Calculated properties

1T-TaS₂ (No. 164), two-dimensional crystal, number of layers: 3; r2SCAN+D3(BJ); density of states within about 0.2 eV of the Fermi level: 0.515 states/eV per atom
MnUBa₂S₂O₄ (No. 139); SOGGA; formation energy: -2.31 eV per atom
Sb2SSeI2 (Pm), sheet, 3 layers; HISS+SOC (remark: doubtful); electron affinity: 4.64 eV
Ni₃La₄O₈ (No. 69), Al_Ni center (site 1 of 2), 1 of 6 replaced; r2SCAN+rVV10; density of states within about 0.4 eV of the Fermi level: 0.087 states/eV per atom; spin polarisation near the Fermi level: 36.05 %; net spin moment of the cell: 4.707 μB; largest spin moment on one atom: 1.013 μB
CoMn₂V(110) surface (No. 225), 6.0 Å thin film; DFT-PBEsol (remark: doubtful); density of states within about 0.2 eV of the Fermi level: 1.167 states/eV per atom; spin polarisation near the Fermi level: -7.53 %; largest spin moment on one atom: 2.596 μB
Co₂GdB₂(100) surface (No. 139), 8.8 Å thin film; DFT (r2SCAN) (remark: doubtful); surface energy: 2.80 J/m²
Nb₃TaC₂N₂ (No. 187), neutral v_Nb center (next to 6 N), 32-site supercell; hybrid DFT (HSE06); density of states within about 0.4 eV of the Fermi level: 0.301 states/eV per atom
AlIn₂N₃(101̄0) surface (No. 164), 8.2 Å thin film; r2SCAN+D3(BJ)-ATM; surface energy: 2.45 J/m²
Hf₂Ti₃C₂N₃ (No. 44), neutral v_N center (site 2 of 3), 50-atom cell, chemical potentials of the pure elements; hybrid DFT (HSE06) (remark: doubtful: it includes the strain energy of another functional's geometry); formation energy: 2.52 eV
Ag3Zn4Al4 (P-1); BEEF-vdW; density of states within about 0.4 eV of the Fermi level: 0.305 states/eV per atom
Ni₉ZrMg₂ (No. 166), Ta_Zr center, 1 of 4 replaced; DFT (r2SCAN) (remark: doubtful); spin polarisation near the Fermi level: -27.91 %; net spin moment of the cell: 9.407 μB; largest spin moment on one atom: 0.334 μB
ZrNi₂Ge₂ (No. 129), Si_Ge center (5-fold site), 1 of 16 replaced; DFT (r2SCAN); lattice constant a: 3.829 Å; lattice constant c: 9.908 Å; mean distance from the doped site to its 5 nearest neighbours: 2.263 Å; change in volume per atom: -0.432 %
AgPdY₂ (No. 225); PET-OMAD-S (machine-learned potential); shear modulus (Hill average): 29.70 GPa; Young's modulus (Hill average): 79.63 GPa; elastic constant C11: 117.1 GPa; elastic constant C12: 66.24 GPa; elastic constant C44: 32.94 GPa; Poisson's ratio (Hill average): 0.341
Al₁₁Hf₅ (No. 99), neutral Hᵢ center, 32-atom simulation cell, Hf-rich chemical potentials; hybrid DFT (HSE06) (remark: doubtful: it includes the strain energy of another functional's geometry); formation energy: 0.21 eV
ThCs₂I₆, (111)-oriented film, thickness: approx. 14 Å, indexing: ordered cell; hybrid DFT (HSE06); electron affinity: 2.46 eV
AgZn₇Pt (No. 42); hybrid DFT (HSE06); formation energy: -0.19 eV per atom
PtPd₃La₄Ge₄N₄ (No. 121); DFT-PBEsol; density of states within about 0.4 eV of the Fermi level: 0.368 states/eV per atom; energy of mixing from LaPdGeN and LaPtGeN in the P4/nmm structure: -2.954 meV/atom
CoPSe (No. 29); MACE-MPA-0 (machine-learned potential); volume: 14.8 Å³ per atom
SnMgAt₄, two-dimensional crystal; DFT-PBEsol; computed widest gap near the Fermi level: 1.683 eV; computed gap between filled and empty levels: 1.683 eV
Sr₄CdO₅ (No. 12); SevenNet-l3i5 (machine-learned potential); formation energy: -2.39 eV per atom
AlRhZrMg (No. 216); hybrid DFT (HSE06); computed widest gap near the Fermi level: 0.945 eV; computed gap between filled and empty levels: 0.945 eV
Ni₆Sc₂Si(0001) surface (No. 164), 15.9 Å thin film; PET-OMat-S (machine-learned potential); surface energy: 1.53 J/m²
Zn₃Au₉La (No. 2), neutral La_Au center (12-fold site), 26-site supercell; SG4; density of states within about 0.4 eV of the Fermi level: 0.369 states/eV per atom
PtMn₃Nb₂ (No. 166); TM; density of states within about 0.4 eV of the Fermi level: 1.044 states/eV per atom
AgNi₂Li₆ (No. 12); DFT-PBEsol; lattice constant a: 7.304 Å; lattice constant b: 4.219 Å; lattice constant c: 7.851 Å; density: 3.664 g/cm³; mean distance to the nearest neighbour: 2.544 Å; mean distance from Li to its 14 nearest neighbours: 2.776 Å
wolframite-type ScNbO4 (P2/c), (110) surface, 11.0 Å film; HSE12s (remark: doubtful: it includes the strain energy of another functional's geometry); surface energy: 1.54 J/m²
GaIn₂Mg₃, (010)-oriented film, approximately 14 Å in thickness, {110}-oriented with respect to the parent tetragonal axes; DFT-PBEsol; lattice constant a: 4.490 Å; lattice constant b: 8.352 Å; mean distance to the nearest neighbour: 2.993 Å; height between the outermost atoms: 11.65 Å
NiSn2 (Pnma), (100) surface, 10.1 Å film; hybrid DFT (HSE06) (remark: doubtful: it includes the strain energy of another functional's geometry); surface energy: 0.86 J/m²
In₃CuNi (No. 156), neutral Cu_Ni center, 30-atom cell, chemical potentials of the pure elements; MACE-MPA-0 (machine-learned potential); formation energy: 0.60 eV
Heusler NbCo2Al (Fm-3m), Mo substituting for Nb, 1 in 8; DFT (r2SCAN); density of states within about 0.4 eV of the Fermi level: 0.218 states/eV per atom; spin polarisation near the Fermi level: 92.04 %; net spin moment of the cell: 17 μB; largest spin moment on one atom: 1.246 μB
HRhS₂ (No. 31), two-dimensional crystal, number of layers: 3; rVV10; electron effective mass: 0.22 electron masses
Ag3Ga2Al6 (R-3m), neutral N interstitial, 44-atom cell; DFT-PBEsol; density of states within about 0.4 eV of the Fermi level: 0.313 states/eV per atom